crystal	space group	functional	result
ordered LiSrAs0.5P0.5	P-6m2	r2SCAN	average QTAIM charge of Li 0.85 e; average QTAIM charge of Sr 1.40 e; average QTAIM charge of As -2.24 e; average QTAIM charge of P -2.26 e
CsMoNaS4	P21/m	r2SCAN+rVV10	average QTAIM charge of Cs 0.84 e; average QTAIM charge of Na 0.88 e; average QTAIM charge of Mo 1.61 e; average QTAIM charge of S -0.83 e
Pt3Sr3Zn	Cmcm	r2SCAN	average QTAIM charge of Sr 1.33 e; average QTAIM charge of Pt -1.37 e; average QTAIM charge of Zn 0.12 e
La2Mg3Rh2	C2/m	r2SCAN	average QTAIM charge of La 1.16 e; average QTAIM charge of Mg 1.10 e; average QTAIM charge of Rh -2.82 e